[B2GP-PLYP-D3(BJ)//ωB97X-D3(BJ)] dissociative electron attachment to gas-phase AlCl(SH) yielding Al(SH)⁻ + Cl (remark: not checked against measurements): thermochemical threshold Eth(0 K) = 3.05 eV
[PBEsol (partly with r²SCAN force constants) + T-matrix and Boltzmann transport] 4H-carborundum (P6_3mc), interstitial zinc, 4H structure, charge state +2, defect density 1e20 cm^-3, orientationally averaged, electron-phonon scattering not included (remark: the same calculation in r2SCAN missed its lab check on dopants that give free carriers; the defect's scattering is probably a little low): lattice contribution to thermal conductivity at 300 K including boundary scattering with Lb = 20 nm = 22.6 W m-1 K-1, lattice contribution to thermal conductivity at 300 K including boundary scattering with Lb = 100 nm = 45.1 W m-1 K-1, lattice contribution to thermal conductivity at 300 K including boundary scattering with Lb = 1000 nm = 77.5 W m-1 K-1
[r²SCAN+rVV10//rev-vdW-DF2] Ta(N(CH3)2)2N adsorbed on N-terminated ε-TaN(10-11) (remark: the same calculation in rev-vdW-DF2 missed its lab check): formation energy w.r.t. Ta(s) + CH4(g) + NH3(g) + H2(g) = -0.68 eV
[optB88-vdW on rev-vdW-DF2 geometries] (0001) face of bare ruthenium, ordered monolayer of the phosphonic acid C6H7O3P (R-PO(OH)2 → RPO3* + H2, R = phenyl), 4.54 molecules per square nanometre, with 2 in the computational cell (remark: not checked against measurements): SAM formation energy per molecule vs the unfunctionalized surface and gas-phase precursor (negative if exothermic) = -2.48 eV
[LC-ωPBE-D3(BJ)/SMD//B3LYP-D4] the aqueous cleavage of the Si-O bond of Si(OSi(OH)3)2F-OSi(OH)3 (a cluster model of SiO2) by water, 3 further explicit waters, in pure water, associative path (remark: this method missed its lab check): G(reactant complex) − G(separated reactants) at 25 °C = -5.2 kJ mol⁻¹, relative Gibbs energy of intermediate 1 (adduct, 25 °C, separated reactants = 0) = 47.2 kJ mol⁻¹, TS2 free energy referenced to the free reactants (H-transfer step, T = 25 °C) = 51.5 kJ mol⁻¹, ΔG of the second intermediate vs. separated reactants (adduct, 25 °C) = 49.9 kJ mol⁻¹, Gibbs free energy change at 25 °C from the isolated reactants to the third transition state (transfer of hydrogen) = 54.0 kJ mol⁻¹, G(INT3, adduct) − G(separated reactants) at 25 °C = 50.7 kJ mol⁻¹
[optB88-vdW//r²SCAN+rVV10] a-Al2O3 slab with 7.2 surface OH per nm², reaction O-H* + MoO2Cl2 → O-MoO2Cl* + HCl at a full inhibitor layer of butylphosphonic acid (bound by BuPO3H2 + OH* → PC4H10O3* + H2O; 5.4 per nm²), less one molecule per cell,, A = 1.11 nm² per cell (remark: not checked against measurements; a higher saddle may lie on the way; one patch of a glass that a learned potential made; the reference layer relaxed to a lower form; the slab has a lower form): transition-state level, with the zero of energy at the separated reactants = -0.24 eV, activation barrier from the adsorbed state = 0.98 eV
[PBEsol + transition-state theory with r²SCAN vibrations] AuAl (P21/m), stoichiometric crystal, cell with β = 92° (remark: the same calculation in r2SCAN missed its lab check on diffusion in compounds; a lower path may exist): Ea of the formula-unit net-transport diffusivity (not tracer) at 300 °C, ∥ b = 1.76 eV, common logarithm of the b-axis net-transport diffusivity (not the tracer value) of whole formula units in cm²/s at 100 °C = -25.3, common logarithm of the b-axis net-transport diffusivity (not the tracer value) of whole formula units in cm²/s at 300 °C = -17.1, common logarithm of the b-axis net-transport diffusivity (not the tracer value) of whole formula units in cm²/s at 400 °C = -14.8
[ωB97M(2) with measured sublimation enthalpies and rev-vdW-DF2's formation energy of the solid] reaction MoBr4(gas) + 4 SiH3N(CH3)2(gas) ⟶ MoSi2(solid) + 4 CH3NCH2(gas) + 2 SiBr2(gas) + 8 H2(gas) (remark: the same calculation in ωB97M-V missed its lab check): ΔrH(298 K) = 3.93 eV
[RPBE//rev-vdW-DF2] surface step AlH2(N(CH3)3)* → AlH(N(CH3)3)* + H* on the Al-terminated Al3Ti(110) surface (remark: this method puts whole depositions too far uphill): reaction energy with each species adsorbed separately = 0.23 eV
[ωB97M-V without VV10//ωB97X-D3(BJ)] gaseous S2F2, name: disulfur difluoride: permanent dipole moment = 1.45 D
[r²SCAN+rVV10] a 4-atom Ni cluster on monolayer h-BN, lowest form found, unreacted with the surface (remark: this method missed its lab check): average adatom–adatom binding energy per atom of the cluster, isolated-adatom reference (positive = attractive) = 1.73 eV, detachment energy of one atom to an isolated adatom = 2.49 eV, formation energy per atom relative to the bulk metal = 2.46 eV, energy released per atom on forming the adsorbed cluster from free gas-phase atoms (positive if exothermic) = 2.39 eV, fragmentation energy, N → 2 + 2 atoms, both fragments adsorbed = 2.87 eV
[HSE06 on r²SCAN geometries] a-In2O3, In atom (bonded to 6 O at 2.11 to 2.59 Å), no defects, quench #4 (remark: such values missed their lab check, which had only other elements; a learned potential made the glass): ¹¹⁵In quadrupole coupling C_Q (eQV_zz/h) = 230 MHz
[rev-vdW-DF2] Si(001)-(2×1):H surface (termination intact outside the sites involved), band of the antisymmetric stretch of H bonded to B and Si (mixed with the symmetric stretch of H bonded to B and Si; one mode per cell) at the reacting site after the step B2H6(g) → BH3* + BH3(g) (at the two atoms of one dimer (bare Si and bare Si)), in-plane cell area of 2.4 nm² (remark: the product may have lower forms): band position (harmonic approximation) = 1231 1/cm
[PBEsol on rescaled r²SCAN cells] amorphous Ni50Ta50, without spin (remark: not checked against measurements; a learned potential made the glass): mass density, ρ = 14.09 g/cm^3
[LAK on r²SCAN geometries] InGaZnO4 (amorphous, quench rate = 3 K/ps), In atom (bonded to 5 O at 2.04 to 2.28 Å), no defects, quench #5 (remark: such values missed their lab check, which had only other elements; a learned potential made the glass): ¹¹⁵In quadrupole coupling C_Q (eQV_zz/h) = -222 MHz
[RPBE] Ca2MgPt2 (Immm) (remark: not checked against measurements): ballistic-limit conductance per cross-sectional area, current crossing the (111) plane = 0.520 ×10¹⁵ S/m², direction-averaged specific Sharvin conductance = 0.492 ×10¹⁵ S/m²
[HSE06 on r²SCAN geometries] 4H-SiC (P63mc) with P on 6.25% of the Si sites (3.0×10²¹ cm⁻³), periodic array of neutral dopants, site beside 4 C (quasi-cubic), at the undoped r2SCAN lattice, site symmetry 3m, no spin-orbit coupling (remark: this method missed its lab check; another form is close in energy, and other methods may prefer it): m*e,opt of the undoped host in the RBA at matched carrier density = 0.497 m0, unscreened intraband plasma energy ħω_p of the dopant-free host with the Fermi level rigidly shifted to the same electron density = 2.90 eV
[PBEsol] β-Si3N4(0001) with 6.0 NH2/nm² and 6.0 NH/nm², band of the symmetric N-H stretch of weakly hydrogen-bonded NH2 bonded to Si (the higher in wavenumber of 2 such; 3 modes per cell) at the reacting site after the step N-H* + MoCl5 → N-MoCl4* + HCl, in-plane cell area of 1.5 nm² (remark: the product may have lower forms): mean length of the bonds involved in the stretch = 1.022 Å
[DD-RSH-CAM] GeAsSe (Pnna), B on Se's site (remark: a further charge may be stable): q_max (stable charge states) = 1 e
[scalar-relativistic CCSD(T)] an isolated pair of neutral Ti and Zr atoms, lowest electronic state found, classical scattering by the repulsive part of the potential, by centre-of-mass energy (remark: not checked against measurements; less sure, as one determinant describes the pair poorly): σm at 100 eV = 3.89 Å², σm at 300 eV = 2.44 Å², σm at 1000 eV = 1.31 Å², σm at 3000 eV = 0.647 Å²
[r2SCAN] non-crystalline In-Ga oxide of metal composition In:Ga = 2:1, O atom (bonded to 1 In and 3 Ga at 1.95 to 2.27 Å), no defects, quench #2 (remark: such values missed their lab check; a learned potential made the glass): C_Q(¹⁷O) = -2.47 MHz, electric-field-gradient (EFG) asymmetry η = 0.85
[LDA on PBEsol geometries] Rh (elemental rhodium) (Fm-3m), randomly placed interstitial B atoms, N_defects/N_sites = 2.9/100: density of states at the Fermi level = 1.2 states/(eV atom)
[r²SCAN+rVV10] Pbcn Hf0.5Zr0.5O2 (010) slab in vacuum (8 cation layers), clean slab, Hf and Zr on alternating planes, indexed to a 4.9 × 5.7 × 5.2 Å bulk cell (remark: not checked against measurements): effective coordination number (ECoN) of cation layer 7 from the higher-vacuum-level surface = 5.7, effective coordination number (ECoN) of cation layer 8 from the higher-vacuum-level surface = 4.7
[B2GP-PLYP-D3(BJ)//ωB97X-D3(BJ)] reaction ZnHCl(g) + e⁻ → ZnH⁺(g) + Cl(g) + 2e⁻ (remark: not checked against measurements): thermochemical threshold Eth(0 K) = 12.44 eV
[r²SCAN with HSE06 band edges] ZrSiO4 (I41/amd), Nb on Si's site (remark: such peaks were too low in GaN; this method missed its lab check on levels): free-to-bound emission peak (radiative hole capture, initial q = 0) = 3.73 eV
[r²SCAN+rVV10] a shorted capacitor of wurtzite Al0.67Sc0.33N (0001) between Al-ended CoAl(001) electrodes, 8 cation planes thick, ordered alloy with zigzag chains of the rarer cation, CsCl-type CoAl strained to fit the film, abrupt single-domain model, at the interface that the polarization points away from (remark: not checked against measurements): areal density of N(film)–Al(electrode) contacts = 10.9 per nm², smallest interatomic separation between film-side N and electrode-side Al = 1.89 Å, ⟨d⟩ of N(film)–Al(electrode) contacts = 1.97 Å, surface density of atomic contacts between the film's aluminum and the electrode's aluminum = 4.8 per nm², min. Al–Al contact length, film to electrode = 2.83 Å, mean separation of contacting Al atoms, one in the film and one in the electrode = 2.85 Å
[TASK] H_i near the SiO2/4H-SiC interface, polar (0001) and (000-1) faces, 1.0 Å into the 4H-SiC from interface 1, the Si face, (0001), of 4H-SiC against SiO2, bonded to 1 C + 1 Si at charge +1, bonded to 3 Si at charge -1 (remark: one site in one model; a metastable level in HSE06; its depth differs with its charge; the same calculation in HSE06 missed its lab check): 0/-1 trap level above the valence band edge of 4H-SiC = 0.90 eV
[HSE06 on r²SCAN geometries] amorphous phase of In-Ga-Zn-O with 1:3:2 cation stoichiometry, 36 Ga atoms, no defects, quench #7 (remark: such values missed their lab check; a learned potential made the glass): overall mean magnitude of the ⁷¹Ga NMR quadrupolar coupling C_Q = 14.9 MHz, average absolute ⁷¹Ga NQCC (C_Q) across the 28 sites bonded to 4 O atoms = 15.1 MHz, average absolute ⁷¹Ga NQCC (C_Q) across the 8 sites bonded to 5 O atoms = 14.2 MHz
[RPBE on r²SCAN+rVV10 geometries] single Ru atom on S-deficient freestanding monolayer 1T-PtS2, one S atom removed from the top surface (remark: not checked against measurements; from below, a trap on the path costs more to leave; assumes that the spin changes freely): Ea for penetration of the sheet from above, from the landing site = 1.79 eV, crossing barrier from the lower face to the upper face, with the landed adatom as initial state = 1.48 eV
[r2SCAN] amorphous Ga-Zn oxide (Ga:Zn = 1:2), O vacancy holding one H (charge 0; as H on metal; the missing O was bonded to 1 Ga and 2 Zn; nearest metals Ga at 1.8 Å, Zn at 1.9 Å, Zn at 2.1 Å, Zn at 3.0 Å and Ga at 3.4 Å) (remark: not checked against measurements; a learned potential made the glass; this form is never the stable one in HSE06): second-moment width √M2 of the full In, Ga and H ESR hyperfine envelope = 1.7 mT, rms width of the whole ESR spectrum from In, Ga and H hyperfine coupling with the dominant nucleus omitted = 1.3 mT, PR_spin (fraction of cell, ≈160 atoms) = 0.043
[scalar-relativistic Hartree-Fock] an isolated pair of neutral Sr and Cs atoms, lowest electronic state found, relative to the separate atoms (remark: not checked against measurements): interatomic potential energy U(r) at r = 0.35 Å = 8175.0 eV, interatomic potential energy U(r) at r = 0.4 Å = 5605.2 eV, interatomic potential energy U(r) at r = 0.45 Å = 4010.7 eV, interatomic potential energy U(r) at r = 0.5 Å = 2982.9 eV, interatomic potential energy U(r) at r = 0.6 Å = 1745.7 eV, interatomic potential energy U(r) at r = 0.7 Å = 1040.4 eV
[HSE06 (relaxed in HSE06)] N on O's site in amorphous In-Ga-Zn oxide (In:Ga:Zn = 4:2:3), at an O site originally bonded to Ga at 1.88 Å, Zn at 2.05 Å, Zn at 2.06 Å, In at 2.41 Å (remark: a learned potential made the glass; not checked against measurements, and a related check on crystals missed; the RPA puts such levels lower in energy; one site in one model): (+1/-1) transition level below the conduction band = 1.14 eV